Compound & Symmetry & System & Theory & Surface energy per unit area [J m-2] \\
\hline
AlCa3Na3Sb4(11-20) & #186 & - & r2SCAN+rVV10 & 0.57 \\
MoW2(111) & #69 & - & DFT-r2SCAN & 3.58 \\
Ni3O2(BO3) & Pbam & (001) surface & DFT-r2SCAN & 1.36 \\
Al5LaNi2(103) & #71 & spin polarization neglected & DFT-r2SCAN & 1.44 \\
Se3SiTl2(01-1) & #2 & - & DFT-r2SCAN & 0.10 \\
NiO6PbSr3(11-20) & #167 & - & DFT-r2SCAN & 0.97 \\
BiSnSe2Br & C2/m & (203) surface & r2SCAN+rVV10 & 0.26 \\
Zr4BN3 & Cmcm & (111) surface & DFT-r2SCAN & 1.72 \\